Calculated properties

1. B1 aluminum nitride, -3% biaxial strain parallel to (001): DFT-PBEsol lowest ω_opt(Γ) (< 0 if imaginary) 368.5 cm-1
2. ordered Zn0.5Hg0.5Te (R3m), -2% biaxial strain parallel to (0001): PET-OMAD-S (machine-learned potential) lowest ω_opt(Γ) (< 0 if imaginary) 24.25 cm-1